LaMg₂Cu₂ [I4/mmm] / r²SCAN / perceptual lightness L*: 86 / redness (a*): -4 / CIELAB b* (+ yellow, − blue): 14 / C* value in CIELAB color space: 15
Zr2AuP [R-3m] / r²SCAN / perceptual lightness L*: 73 / redness (a*): 2 / CIELAB b* (+ yellow, − blue): 3 / C* value in CIELAB color space: 4
MgZr₃Zn₂ [P4/mmm] / r²SCAN / perceptual lightness L*: 81 / redness (a*): -1 / CIELAB b* (+ yellow, − blue): 0.00 / C* value in CIELAB color space: 1
YRh₄Sn [F4̄3m] / r²SCAN / perceptual lightness L*: 86 / redness (a*): 1 / CIELAB b* (+ yellow, − blue): 10 / C* value in CIELAB color space: 10
Ba₂RhPt₃Ge₄ [P4̄m2] / r²SCAN / perceptual lightness L*: 77 / redness (a*): 5 / CIELAB b* (+ yellow, − blue): 9 / C* value in CIELAB color space: 10
CaAuZn [Imm2] / r²SCAN / perceptual lightness L*: 83 / redness (a*): -1 / CIELAB b* (+ yellow, − blue): -4 / C* value in CIELAB color space: 4
Sc2MgZrRh4 [R-3m] / r²SCAN / perceptual lightness L*: 71 / redness (a*): 8 / CIELAB b* (+ yellow, − blue): 8 / C* value in CIELAB color space: 12
Ta2NbTe6 [C2/m] / r²SCAN+rVV10 / perceptual lightness L*: 68 / redness (a*): 0.00 / CIELAB b* (+ yellow, − blue): 3 / C* value in CIELAB color space: 3
Y₂ZnAl₂ [P4/mbm] / r²SCAN / perceptual lightness L*: 78 / redness (a*): -2 / CIELAB b* (+ yellow, − blue): 1 / C* value in CIELAB color space: 2
Ti₆VRh₅ [Immm] / r²SCAN / perceptual lightness L*: 80 / redness (a*): 2 / CIELAB b* (+ yellow, − blue): 11 / C* value in CIELAB color space: 12
Mg₂TiSn [P4/mmm] / r²SCAN / perceptual lightness L*: 76 / redness (a*): 2 / CIELAB b* (+ yellow, − blue): 0.00 / C* value in CIELAB color space: 2
LaYC₃ [I2₁3] / r²SCAN / perceptual lightness L*: 71 / redness (a*): 15 / CIELAB b* (+ yellow, − blue): 21 / C* value in CIELAB color space: 26
Au₆InAl [C2/m] / r²SCAN / perceptual lightness L*: 87 / redness (a*): 0.00 / CIELAB b* (+ yellow, − blue): 11 / C* value in CIELAB color space: 11
Nb8PdGe2Sb4 [I-42m] / r²SCAN / perceptual lightness L*: 77 / redness (a*): 2 / CIELAB b* (+ yellow, − blue): 3 / C* value in CIELAB color space: 4
MnRhPtGa [Pmmm] / r²SCAN / perceptual lightness L*: 76 / redness (a*): 3 / CIELAB b* (+ yellow, − blue): 3 / C* value in CIELAB color space: 4
Pd3Ag3Au2 [Immm] / r²SCAN / perceptual lightness L*: 80 / redness (a*): 1 / CIELAB b* (+ yellow, − blue): 6 / C* value in CIELAB color space: 6
TaV₃C₂As₂ [P3m1] / r²SCAN / perceptual lightness L*: 77 / redness (a*): -1 / CIELAB b* (+ yellow, − blue): 9 / C* value in CIELAB color space: 9
PdPtCuAu [P4mm] / r²SCAN / perceptual lightness L*: 83 / redness (a*): 1 / CIELAB b* (+ yellow, − blue): 5 / C* value in CIELAB color space: 6
Pd2AuAl2 [P4/mbm] / r²SCAN / perceptual lightness L*: 76 / redness (a*): -5 / CIELAB b* (+ yellow, − blue): -4 / C* value in CIELAB color space: 6
VFe2Co [F-43m] / r²SCAN / perceptual lightness L*: 81 / redness (a*): -2 / CIELAB b* (+ yellow, − blue): 0.00 / C* value in CIELAB color space: 2
Sc2HfRh9 [P4/mmm] / r²SCAN / perceptual lightness L*: 86 / redness (a*): 1 / CIELAB b* (+ yellow, − blue): 17 / C* value in CIELAB color space: 17
Rh₆IrAl [P4/mmm] / r²SCAN / perceptual lightness L*: 90 / redness (a*): 0.00 / CIELAB b* (+ yellow, − blue): 5 / C* value in CIELAB color space: 5
NbFeIrGa [F4̄3m] / r²SCAN / perceptual lightness L*: 76 / redness (a*): 2 / CIELAB b* (+ yellow, − blue): 0.00 / C* value in CIELAB color space: 2
Ni₂CuZn [P4/mmm] / r²SCAN / perceptual lightness L*: 81 / redness (a*): 1 / CIELAB b* (+ yellow, − blue): 3 / C* value in CIELAB color space: 3